{"compound": "C absorbed interstitially just under the (10-11) surface of Ru", "system": "1.5 C atoms/nm², most stable site up to 2.15 Å deep", "method": "rev-vdW-DF2", "height of C above the clean surface's top atoms [Å]": -0.46, "distance from C to the nearest Ru [Å]": 1.88, "Bader charge of C [e]": -0.68}